Compound & Symmetry & Case & Theory & Lattice constant a [Å] & Lattice constant b [Å] & Lattice constant c [Å] & Density [g/cm³] & Mean distance to the nearest neighbour [Å] & Shortest distance from Ag to its first shell of neighbours [Å] \\
\hline
orthorhombic Sn$_{2}$AgTe$_{3}$ & Immm & +2% axial strain in the [010] direction & r²SCAN & 4.347 & 6.280 & 12.99 & 6.820 & 3.052 & 3.007 \\